Simulation summary

1. amorphous Ga-Zn oxide (Ga:Zn = 5:1), Ga atom (bonded to 5 O; 3.13 Å from the defect) at an O vacancy holding one H (charge +1; as H on metal; the missing O was bonded to 3 Ga; nearest metals Ga at 1.9 Å, Ga at 2.0 Å, Ga at 2.3 Å, Ga at 3.4 Å and Ga at 3.4 Å): DFT-r2SCAN (remark: such values missed their lab check; a learned potential made the glass; the sign means little, as η is near 1) quadrupole coupling C_Q of ⁷¹Ga 6.1 MHz, field-gradient asymmetry η 0.97